Simulation summary

* MoSBr (100) surface in F-43m: learned potential, on a structure that it relaxed and DFT didn't adsorption energy of CO by a learned potential, which relaxed the structure -1.08 eV